Zn3SSeTe (P3m1), (11-20) surface, 4.1 Å film; PBE; ionisation energy 5.78 eV
Al₂AsBi (No. 160), (112̄0) surface, t_film = 4.2 Å; revPBE; ionisation energy 5.00 eV